Task: estimate the r²SCAN+D4 result for ordered Ga<sub>0.75</sub>Al<sub>0.25</sub>P<sub>0.25</sub>As<sub>0.75</sub> (11-20) (space group P3m1) (thickness t = 4.0 Å).
Answer: specific surface energy 0.70 J/m2